Simulation summary

With ωB97M-V/SMD//B3LYP-D4, we obtain for the scission of the Si-N bond of Si(NH2)2(OH)-NH2 (a Si3N4 model cluster) by H2F3⁻ in aqueous solution (3 further explicit waters, etchant at 1 mol/L, associative path) (remark: this method missed its lab check; ωB97M-V's Si-N barriers are far below those from measured etch rates) a Gibbs energy barrier at 25 °C (largest rise from the reactants or any minimum reached first, even off the path) of 26.4 kJ/mol and a log10 of the Eyring rate per bond in s⁻¹ (25 °C, 1 mol/L of etchant) of 8.2.
With PBEsol, we obtain for P incorporated on the Ti sublattice in rock salt titanium carbide (remark: not checked against measurements) an isotropic principal value of the elastic dipole (positive if it expands the crystal) of -4.7 eV.
Calculations on S incorporated on the O sublattice complexed with N incorporated on the O sublattice in wurtzite zinc oxide (charge +2, C1 symmetry) with r²SCAN yield a bond length S-N (at the defect) of 1.700 Å and a net spin moment of 1 μB.
With DD-r2SCAN, we obtain for interstitial Na complexed with B incorporated on the Si sublattice in alpha-quartz silica (space group P3221, no. 154) (in its lowest form at each charge) (remark: the supercell may bias an open shell's anisotropy; not checked against measurements) a slope of the formation energy with tensile biaxial strain in the (001) plane (charge +1, Fermi level at the valence band top) of -56 meV/%, a slope of the formation energy with tensile strain under uniaxial stress along [100] (charge +1, Fermi level at the valence band top, minimum over orientations) of -85 meV/% and a slope of the formation energy with tensile strain under uniaxial stress along [100] (charge +1, Fermi level at the valence band top, maximum over orientations) of 38 meV/%.
Calculations on O at the Σ9 symmetric tilt boundary with GB plane (221) and tilt axis [1-10] in bcc W (one solute atom per 0.90 nm²) with PBEsol (remark: only its sign in r2SCAN was checked against measurements) yield a Rice-Wang change in the work of separation per solute atom (negative if embrittling) (solute at its most stable site on either fracture surface) of -1.60 eV.
Calculations on m-phase HfO2 (P21/c) containing lanthanum at 3.12% and vanadium at 3.12% of all cations (stress-free, one quasi-random Hf30LaVO64 cell) with r2SCAN+rVV10 (remark: not checked against measurements) yield a Hill bulk modulus of 162 GPa and a Hill shear modulus of 91 GPa.
Calculations on CaTiO3 (perovskite, 8 f.u. cell, 4 Nd in place of Ca, 4 Al in place of Ti) (one quasi-random cell, stress-free, space group P1, pseudocubic axes a ≤ b ≤ c) with LDA (remark: not checked against measurements) yield a lattice constant a of 3.739 Å, a lattice constant b of 3.753 Å, a lattice constant c of 3.759 Å and a volume per formula unit of 52.74 Å³.
Calculations on the CH2CCH2* → CH2CCH* + H* step on the (001) face of Al/Cu-terminated η2-CuAl, indexed with b < c < a with harmonic transition-state theory on RPBE//rev-vdW-DF2 yield a log10 of the forward rate constant in s⁻¹ (200 °C) of -4.0, a log10 of the forward rate constant in s⁻¹ (300 °C) of -1.0, a log10 of the forward rate constant in s⁻¹ (400 °C) of 1.1, a log10 of the backward rate constant in s⁻¹ (300 °C, per site at unit coverages) of 5.9 and a log10 of the reaction probability per collision from the gas (300 °C) of -5.2.